r²SCAN gives Nd6Mg23Si (Fm-3m) a formation energy of -0.2 eV per atom.

r²SCAN gives Ba3LaBC25F5 (R3) a density of 3.87 g/cm³, an energy above competing phases of 38 meV/atom, a cohesive energy of 6.96 eV/atom and a states at Fermi level of 0.21 per eV per atom.

GGA-PBEsol predicts that BaFe4B4 (P42/n) has a largest atomic moment of 0.79 μB, a magnetisation of 0.00 T, a size of the spin polarisation at Fermi level of 0.00 % and a lead of parallel spins over the best other order of -6 meV per magnetic atom.

r²SCAN predicts that ZnAlCrSe4 (Imma) has a shear modulus of 39 GPa and a Young's modulus of 101 GPa.

r²SCAN gives RhCu3H (R3m) a formation energy of 0.0 eV per atom.

r²SCAN+U with 1.3 eV on Co predicts that the (011) surface of CoVO4 (Cmcm) (on: anion, u: Co 1.3) has an adsorption energy of H on an anion of -1.53 eV.

HSE predicts that hafnium titanate (HfTiO4) (Pca21) has a calculated least direct gap of 4.64 eV.

r²SCAN predicts that Sr8NiFe6RhO24 (P4/mmm) has a magnetic moment of 0.6 μB per atom.